According to HSEsol, La2 N1 P1 [R-3m] has a net magnetization of 0.00 μ_B/atom. At the DFT (r2SCAN) level, Ni1 Pd1 Ti6 [F4₁32] (remark: the magnetic order is undecided) shows a net magnetization of 0.00 μ_B/atom. At the DFT (r2SCAN) level, N2 O2 Re1 Si1 Zn1 [P-4m2] shows a net magnetization of 0.00 μ_B/atom. At the r2SCAN+rVV10 level, Li3 Rb3 S5 Te1 Zn3 [Imm2] shows a net magnetization of 0.00 μ_B/atom.